DFT results

The (110) surface of TiNb in P4/mmm (14.5 Å film) was studied in r2SCAN+SOC, where its work function equals 4.65 eV.
the (010) orthorhombic VCr₂ surface in Cmcm (18.2 Å thick) was studied in PBEsol, where its work function equals 4.89 eV.
Within r2SCAN, the (110) surface of CaLaAuZn in F-43m (7.7 Å film) is found to have a work function of 2.93 eV.
Within HSE06, the (001) surface of NbNiB2 in Pnma (8.1 Å film) is found to have a work function of 4.67 eV.
Within optB88-vdW, the (101̄0) trigonal PtAgBi₂ surface in P3̄m1 (11.5 Å thick) is found to have a work function of 4.22 eV.
Within r2SCAN, the (001) surface of Ca5Au2 in C2/c (7.6 Å film) is found to have a work function of 2.81 eV.
Within PBEsol, the (001) monoclinic Ta₂NiSi₂ surface in C2/m (8.0 Å thick) is found to have a work function of 4.19 eV.
Within HSE06, the (110) surface of Ca5Mg in P4/mmm (8.4 Å film) is found to have a work function of 2.85 eV.
the (100) orthorhombic FePtCu surface in Imm2 (4.0 Å thick) was studied in AM05, where its work function equals 4.35 eV.
Within optB88-vdW, the (112̄0) rhombohedral ordered InTe₀.₄Se₀.₄S₀.₂ surface in R3m (8.3 Å thick) is found to have a work function of 4.56 eV.
The (10-10) surface of SrPdIn in P-62m (19.6 Å film) was studied in LDA, where its work function equals 2.82 eV.
Within r2SCAN, the (10-10) surface of Nb2C in P-3m1 (8.1 Å film) is found to have a work function of 3.25 eV.
the (101̄0) hexagonal YAgAl surface in P6̄2m (12.4 Å thick) was studied in PBEsol, where its work function equals 3.26 eV.
the (110) tetragonal Zr₃Mn₂Zn surface in P4/mmm (9.0 Å thick) was studied in MS1, where its work function equals 4.00 eV.
An isolated sheet of monoclinic IrNiSe₄ in C2/m (number of layers: 2) was studied in r2SCAN-L, where its work function equals 5.36 eV.
Within PBEsol+SOC, the (101) tetragonal BaIr₂B₂ surface in I4/mmm (11.1 Å thick) is found to have a work function of 4.18 eV.